1. the aqueous equilibrium [Ga(C3H4N2)(H2O)5]³⁺ + C3H4N2 ⇌ [Ga(C3H4N2)2(H2O)4]³⁺ + H2O, ligand, in any protonation state: pyrazole: PBE0-D3(BJ)/SMD//B3LYP-D4 with 12 explicit outer waters (remark: the same calculation in ωB97M-V/SMD missed its lab check; the method's mean absolute error on like measurements is 2.2 log units) log10 of the binding constant at 25 °C 3.0
2. InGaZnO$_4$ in the amorphous state, O atom (neighbours Zn at 1.86 Å (which has 4 O), Ga at 2.03 Å (6 O), Zn at 2.11 Å (5 O), In at 2.24 Å (6 O)), non-defective cell, melt-quench realization 7, spectrum broadened by 1 eV, photon energies calibrated using the experimental ZnO peak: r2SCAN with a full core hole (remark: not checked against measurements; a learned potential made the glass) peak cross-section of the O K-edge absorption (1st of 2 peaks) 1.11 Mb, peak cross-section of the O K-edge absorption (2nd of 2 peaks) 0.85 Mb
3. h-BN, vacancy–hydrogen defect pair (V$_\text{N}$–H$_\text{i}$), at the experimental lattice constant, q = 0, point group Cs: RPBE bond length H-B (at the defect) 1.185 Å
4. SiGe (F-43m), recoiling Si atom, bonded to 4 Ge, 144-atom cell at 0 K, kicked along [-1 1 0.2], 43° from pointing at a bonded neighbour, on a line that passes 0.5 Å from the Si atom 3.9 Å ahead: r2SCAN molecular dynamics greatest kinetic energy of any other atom (after a recoil of 6.91 eV) 2.0 eV, greatest kinetic energy of any other atom (after a recoil of 8.29 eV) 2.2 eV, greatest kinetic energy of any other atom (after a recoil of 9.95 eV) 2.4 eV, greatest kinetic energy of any other atom (after a recoil of 10.9 eV) 2.5 eV, greatest kinetic energy of any other atom (after a recoil of 11.9 eV) 1.2 eV
5. clean GaN(10-10) surface, C atom (in C5H7O2; bonded to H and 2 C) of reacted acetylacetone (enol) (split into C5H7O2 (on Ga) and H (on N)), adsorbed at a surface density of 1.01 × 10¹⁴ per cm²: HSE06 ΔSCF on r2SCAN+rVV10 geometries (remark: its lab check passed, but had no case like this; other products may be lower) core-level C 1s binding energy (from the vacuum level of the adsorbate-free surface, calibrated to one measured line) 289.22 eV
6. dissociation of adsorbed CH$_3$C into CH$_2$C* and H* on Si-terminated t-MoSi$_2$(112) (tetragonal): harmonic transition-state theory on rev-vdW-DF2 (remark: this method missed its lab check on barriers) log10 of the forward rate constant in s⁻¹ (200 °C) 0.8, log10 of the forward rate constant in s⁻¹ (300 °C) 2.9, log10 of the forward rate constant in s⁻¹ (400 °C) 4.4
7. W (Im-3m), free-standing 1.12 nm thick (110) film, 5 atomic layers, 300 K, current along [001]: PBEsol + non-self-consistent spin-orbit coupling on rescaled r2SCAN geometries (remark: not checked against measurements) ballistic conductance per width 16.2 G₀/nm, ballistic conductance per cross-sectional area 1.12 ×10¹⁵ S/m², ratio to the bulk's ballistic conductance per area 1.26, ratio to the bulk's conductivity (at the same constant relaxation time) 1.00
8. bare wurtzite ZnO(10-10), etch step *OH + *OH → *O + H2O(g) (H2O forming from OH and a neighbouring OH; once the site has reacted with 2 HCl), 1.34 nm² cell: transition-state theory on r2SCAN+rVV10 (remark: not checked against measurements; the initial surface may have a lower form; the products lie above the transition state) log10 of the rate constant of crossing the barrier in s⁻¹ (25 °C) -17.5, log10 of the rate constant of crossing the barrier in s⁻¹ (250 °C) -4.2, log10 of the rate constant of crossing the barrier in s⁻¹ (600 °C) 2.8